Simulation summary

MACE-MPA-0 (machine-learned potential) run on Ba2IrCuO6 in I4/m finished: shear modulus (Hill average) = 28.15 GPa, Young's modulus (Hill average) = 75.48 GPa, elastic constant C11 = 187.4 GPa, elastic constant C12 = 66.61 GPa, elastic constant C13 = 70.23 GPa, elastic constant C33 = 63.97 GPa
PET-OMAD-S+D3(BJ) (machine-learned potential) run on ZnAs2Te in R3m finished: shear modulus (Hill average) = 25.88 GPa, Young's modulus (Hill average) = 67.78 GPa, elastic constant C11 = 89.80 GPa, elastic constant C12 = 46.03 GPa, elastic constant C13 = 37.88 GPa, elastic constant C33 = 110.4 GPa